DFT results

According to HISS+SOC, tetragonal AuCuHgSiS4 (I-4, no. 82) has a calculated band gap of 1.71 eV.

At the r²SCAN level, triclinic ordered AgTe0.25S1.75 (P1, no. 1) shows a volume of 22.7 Å³ per atom.